Calculated properties

Compound; Space group; Case; Functional; Thermopower at 300 K for a doping level of 1e+18 cm⁻³ [uV/K]; Thermopower at 300 K for a doping level of 1e+19 cm⁻³ [uV/K]; Thermopower at 300 K for a doping level of 1e+20 cm⁻³ [uV/K]
rhombohedral potassium metaborate (KBO2); R-3c, No. 167; electrons in the conduction band; r²SCAN + spin-orbit coupling; -426; -233; -80